When Fe2MoNi2 (C2/m) is calculated with DFT-PBEsol (remark: doubtful: it includes the strain energy of another functional's geometry), the formation energy from the elements is 0.08 eV atom⁻¹.